Computed values

crystal & case & functional & remark & absolute vacuum-level offset across a lone α-In$_{2}$Se$_{3}$-type Al$_{2}$Te$_{3}$ layer on this lattice [V] \\
\hline
bilayer of α-In2Se3-type Al2Te3 (fourfold side down) sliding from AbBcA BcCaB to AbBcA CaAbC stacking & stacking order: bottom → top, anions: uppercase & r2SCAN+rVV10 & not checked against measurements & 1.431 \\